Simulation summary

HSEsol run on Rb4LiSn8TeBr3Cl16 (space group P1, #1) finished: computed energy gap = 3.5 eV
hybrid DFT (HSE06) run on PbLa2ZnS5 (space group I4/mcm) finished: computed energy gap = 2.2 eV
hybrid DFT (HSE06) run on SrFe2O4 (space group Cmc21) finished: computed energy gap = 4.6 eV
hybrid DFT (HSE06) run on eakerite (Ca2Al2SnSi6O18(OH)2·2H2O) finished: computed energy gap = 6.4 eV
hybrid DFT (HSE06) run on SiC (space group P6cc, #184) finished: computed energy gap = 3.5 eV [experiment: SiC (4H, P63mc): band gap 3.2 eV (298 K)]
hybrid DFT (HSE06) run on Y3ScO6 (space group R-3, #148) finished: computed energy gap = 6.2 eV
hybrid DFT (HSE06) run on VWO4 (space group C2/m, #12) finished: computed energy gap = 1.0 eV
hybrid DFT (HSE06) run on Ge4Si (space group P4_12_12, #92) finished: computed energy gap = 1.9 eV [experiment: Ge0.8Si0.2 (alloy, Fd-3m): band gap 0.86 eV (single crystal)]
HSE06+D3 run on LiBTe2 (space group I-42d, #122) finished: computed energy gap = 1.6 eV
hybrid DFT (HSE06) run on La6Cu7ScO14 (space group R-3, #148) finished: computed energy gap = 3.7 eV
hybrid DFT (HSE06) run on RuPS (space group P2_1/c, #14) finished: computed energy gap = 2.2 eV
DFT (r2SCAN) run on Cs3KHf2O6 (space group P-1, #2) finished: computed energy gap = 4.5 eV
hybrid DFT (HSE06) run on Dy9S8F11 (space group C2/m) (remark: 4f levels left out) finished: computed energy gap = 2.2 eV
DD-r2SCANH run on LiAlO2 (space group I-42d) finished: computed energy gap = 9.3 eV
hybrid DFT (HSE06) run on Ba3Tb4O9 (space group P2_1, #4) (remark: 4f levels left out) finished: computed energy gap = 4.7 eV
r2SCANh run on Mg2Ga2(CN2)5 (space group P-1, #2) finished: computed energy gap = 3.8 eV